Computed values

ωB97M-V/SMD//B3LYP-D4 with no outer waters run on [Ge(OH)4](aq) + C2H4O3(aq) = [Ge(C2H2O3)(OH)2(H2O)](aq) + H2O, ligand, in any protonation state: glycolate (remark: not checked against measurements, and ωB97M-V/SMD's mean absolute error on binding constants is 8.1 log units) finished: log K value for the reaction at 25 °C = -0.7, ΔrG⦵(25 °C) = 4.1 kJ/mol
PBE0-D3(BJ)/SMD//B3LYP-D4 with no outer waters run on the aqueous equilibrium [Ge(C2H3O2)(OH)3(H2O)] + C2H4O2 ⇌ [Ge(C2H3O2)(C2H4O2)(OH)3] + H2O, ligand, in any protonation state: acetate (remark: not checked against measurements, and ωB97M-V/SMD's mean absolute error on binding constants is 8.1 log units) finished: log K value for the reaction at 25 °C = 0.5
ωB97M-V/SMD//B3LYP-D4 with no outer waters run on reaction of [HfF3(OH)3]²⁻ with HF in water to give [HfF4(OH)2]²⁻ and H2O (remark: not checked against measurements, and ωB97M-V/SMD's mean absolute error on binding constants is 8.1 log units) finished: log K value for the reaction at 25 °C = 13.6, ΔrG⦵(25 °C) = -77.7 kJ/mol
LC-ωPBE-D3(BJ)/SMD//B3LYP-D4 with no outer waters run on the aqueous equilibrium [Hf(HO2)(OH)3(H2O)2] + H2O2 ⇌ [Hf(HO2)2(OH)2(H2O)2] + H2O, ligand, in any protonation state: peroxide (remark: not checked against measurements, and ωB97M-V/SMD's mean absolute error on binding constants is 8.1 log units) finished: log K value for the reaction at 25 °C = -1.0
PBE0-D3(BJ)/SMD//B3LYP-D4 with no outer waters run on [Zr(OH)4(H2O)2](aq) + C3H6O3(aq) = [Zr(C3H4O3)(OH)2(H2O)3](aq) + H2O, ligand, in any protonation state: L-lactate (remark: not checked against measurements, and ωB97M-V/SMD's mean absolute error on binding constants is 8.1 log units) finished: log K value for the reaction at 25 °C = 5.1
PBE0-D3(BJ)/SMD//B3LYP-D4 with 12 explicit outer waters run on the aqueous equilibrium [MoO2(OH)2(H2O)] + C6H6O ⇌ [MoO2(C6H5O)(OH)(H2O)2], ligand, in any protonation state: phenolate (remark: not checked against measurements, and ωB97M-V/SMD's mean absolute error on binding constants is 1.8 log units) finished: log K value for the reaction at 25 °C = 0.7
ωB97M-V/SMD//B3LYP-D4 with no outer waters run on reaction of aqueous ReO2F3(HF) with HF to form ReOF5(H2O) (remark: not checked against measurements, and ωB97M-V/SMD's mean absolute error on binding constants is 8.1 log units) finished: log K value for the reaction at 25 °C = -14.5, ΔrG⦵(25 °C) = 82.8 kJ/mol
DLPNO-CCSD(T)/CBS//B3LYP-D4 plus ωB97M-V/SMD solvation with no outer waters run on reaction [Hf(OH)2(H2O)6]²⁺ + NH3 ⇌ [Hf(NH3)(OH)2(H2O)5]²⁺ + H2O in aqueous solution (remark: not checked against measurements, and ωB97M-V/SMD's mean absolute error on binding constants is 8.1 log units) finished: log K value for the reaction at 25 °C = 3.0
r²SCAN-D4/SMD//B3LYP-D4 with no outer waters run on reaction [RuO(H2O)5]²⁺ + NH3 ⇌ [RuO(NH3)(H2O)4]²⁺ + H2O in aqueous solution (remark: not checked against measurements, and ωB97M-V/SMD's mean absolute error on binding constants is 8.1 log units) finished: log K value for the reaction at 25 °C = 12.8
PBE0-D3(BJ)/SMD//B3LYP-D4 with 12 explicit outer waters run on [Si(OH)4](aq) + HF(aq) = [SiF(OH)3](aq) + H2O (remark: not checked against measurements, and ωB97M-V/SMD's mean absolute error on binding constants is 1.8 log units) finished: log K value for the reaction at 25 °C = 1.9
DLPNO-CCSD(T)/CBS//B3LYP-D4 plus ωB97M-V/SMD solvation with no outer waters run on aqueous-phase conversion of [TeOF(OH)4]⁻ to [TeOF2(OH)3]⁻ by HF with release of H2O (remark: not checked against measurements, and ωB97M-V/SMD's mean absolute error on binding constants is 8.1 log units) finished: log K value for the reaction at 25 °C = 4.1
ωB97M-V/SMD//B3LYP-D4 with 12 explicit outer waters run on [Ge(OH)4](aq) + C2H6O2(aq) = [Ge(C2H5O2)(OH)3](aq) + H2O, ligand, in any protonation state: ethylene glycol (remark: not checked against measurements, and ωB97M-V/SMD's mean absolute error on binding constants is 1.8 log units) finished: log K value for the reaction at 25 °C = -0.3, ΔrG⦵(25 °C) = 2.0 kJ/mol